Formula, Symmetry, Case, Functional, Lattice heat conductivity [W m⁻¹ K⁻¹], Phonon thermal conductivity of the isotopically pure crystal [W m⁻¹ K⁻¹], Phonon thermal conductivity κph in grains of size 100 nm [W m⁻¹ K⁻¹], Lattice component of thermal diffusivity [mm²/s], CV [MJ/(m³ K)], Heat-capacity-weighted mean anharmonic linewidth relative to frequency (%), expt.
Cu2SiS3, Cmc21, at 300 K, r2SCAN, 6.0, 6.0, 2.2, 2.9, 2.07, 3.0, "thermal conductivity 2.3 W/(m K) (high-temperature form, 300 K)"